DFT results

r2SCAN+D3(BJ) run on Hf2TiS4Se2 (P-3m1), Cl substituting for S (next to 3 Ti), 25% Cl finished: total spin magnetic moment of the cell = 1 Bohr magnetons, largest single-site spin moment (m_max) = 0.859 Bohr magnetons
r2SCAN meta-GGA run on (001)-oriented monoclinic Pb4SSe2Te surface (C2/m), 14.2 Å film finished: computed band gap Eg = 1.39 eV